compound & functional & specific interface energy γ_i [J m-2] \\
\hline
Ag3Sb on c-BN(001) & r²SCAN & 5.08 \\
Zr5Si3/Si(100) interface, with Pt segregated at the interface & r²SCAN & 0.53 \\